Computed values

r²SCAN+rVV10 gives the reaction O-H* + HfCp(NMe2)3 → O-Hf(C5H5)(NMe2)2* + HNMe2 (HfCp(NMe2)3 = (cyclopentadienyl)tris(dimethylamido)hafnium) at a full inhibitor layer of trimethoxy(phenyl)silane (bound by SiPh(OMe)3 + H* → SiC8H11O2* + CH4O; 2.5 per nm²) on a-HfO₂ slab with 6.7 surface OH per nm² (in-plane cell area 1.19 nm²) (remark: not checked against measurements; a structure isn't fully relaxed; from a constrained structure, not a true saddle; one patch of a glass that a learned potential made) a transition-state energy relative to the separated reactants of 5.08 eV, an E_TS − E_IS, with the adsorbed state as initial state (IS) of 5.87 eV and a shift of the transition-state energy by the inhibitor, inhibited less uninhibited surface, each at its best site of 6.81 eV.
optB88-vdW//r²SCAN+rVV10 gives the reaction C4H9S* + H2O → BuSH + OH* at a full inhibitor layer of butanethiol (bound by BuSH → C4H9S* + ½ H2; 6.1 per nm²) on bare W(110) (1.48 nm² cell) (remark: r2SCAN+rVV10 missed its lab check on layers' densities and losses) a transition-state energy relative to the separated reactants of 0.39 eV, a reaction energy with the products still adsorbed, referenced to the separated reactants of 0.20 eV, a reaction energy between isolated reactants and isolated products of 1.49 eV and a by-product desorption energy of 1.30 eV.
optB88-vdW//r²SCAN+rVV10 gives the reaction O-H* + Ru(EtCp)2 → O-Ru(EtCp)* + EtCpH (Ru(EtCp)2 = bis(ethylcyclopentadienyl)ruthenium) at a full inhibitor layer of phenol (bound by phenol + OH* → C6H5O* + H2O; 4.1 per nm²), less one molecule per cell, on amorphous SiO2 with 4.1 OH per nm² (1.45 nm² cell) (remark: not checked against measurements; from a constrained structure, not a true saddle; one patch of a glass that a learned potential made; the slab has a lower form) a transition-state energy relative to the separated reactants of 4.86 eV and an E_TS − E_IS, with the adsorbed state as initial state (IS) of 6.00 eV.
optB88-vdW//r²SCAN+rVV10 predicts that the reaction [CH3O]* + Mo(cht)(CO)3 → [CH3O]Mo(cht)(CO)2* + CO (Mo(cht)(CO)3 = tricarbonyl(cycloheptatriene)molybdenum) at a full inhibitor layer of trimethoxy(propyl)silane (bound by Si(nPr)(OMe)3 → SiC5H13O2* + CH3O*; 1.7 per nm²) on clean TiN(100) surface (in-plane cell area 1.78 nm²) (remark: not checked against measurements; a spectator ligand has slipped on or left its metal; an unconfirmed saddle) has a transition-state energy relative to the separated reactants of 0.86 eV and an E_TS − E_IS, with the adsorbed state as initial state (IS) of 1.86 eV.
rev-vdW-DF2//r²SCAN+rVV10 predicts that the reaction Co(CO)3(NO) → Co(CO)2(NO)* + CO* at a full inhibitor layer of aniline (bound by aniline → C6H6N* + ½ H2; 5.4 per nm²) on bare Cu(111) (1.48 nm² cell) (remark: not checked against measurements; a surface atom is drawn up, over an unknown barrier; an unconfirmed saddle) has a transition-state energy relative to the separated reactants of 2.07 eV, an E_TS − E_IS, with the adsorbed state as initial state (IS) of 2.32 eV and a shift of the transition-state energy by the inhibitor, inhibited less uninhibited surface, each at its best site of 2.49 eV.
optB88-vdW//r²SCAN+rVV10 gives the reaction MoCl5 → MoCl4* + Cl* at a full inhibitor layer of bis(dimethylamino)dimethylsilane (bound by SiMe2(NMe2)2 + H* → SiC4H12N* + C2H7N; 2.0 per nm²), less one molecule per cell, on amorphous MoO₃, OH coverage 4.1 nm⁻² (native MoOx model) (in-plane cell area 1.46 nm²) (remark: not checked against measurements; one patch of a glass that a learned potential made; the reference layer relaxed to a lower form; the top may be a constrained point on the way into the layer) a transition-state energy relative to the separated reactants of -0.78 eV, an E_TS − E_IS, with the adsorbed state as initial state (IS) of 0.73 eV and a shift of the transition-state energy by the inhibitor, inhibited less uninhibited surface, each at its best site of 0.10 eV.
optB88-vdW//r²SCAN+rVV10 predicts that the reaction HfCl4 → HfCl3* + Cl* at a full inhibitor layer of butanethiol (bound by BuSH → C4H9S* + ½ H2; 5.7 per nm²) on ruthenium (0001) surface with an ordered (2×2) oxygen adlayer in hcp hollows at 1/4 monolayer coverage (in-plane cell area 1.76 nm²) (remark: not checked against measurements; the inhibitors move aside, over an unknown barrier; the top may be a constrained point on the way into the layer) has a transition-state energy relative to the separated reactants of 2.27 eV, an E_TS − E_IS, with the adsorbed state as initial state (IS) of 2.72 eV and a shift of the transition-state energy by the inhibitor, inhibited less uninhibited surface, each at its best site of 4.17 eV.
optB88-vdW//r²SCAN+rVV10 predicts that the reaction Ru(EtCp)2 → Ru(EtCp)* + EtCp* (opening one of the surface's Si-N bonds; Ru(EtCp)2 = bis(ethylcyclopentadienyl)ruthenium) on amorphous Si3N4 with 4.3 F and 4.3 NH per nm² (1.16 nm² cell) (remark: r2SCAN+rVV10 missed its lab check on barriers; its edge-sharing tetrahedra may be unusually reactive; one patch of a glass that a learned potential made; the slab has a lower form) has a transition-state energy relative to the separated reactants of 1.70 eV.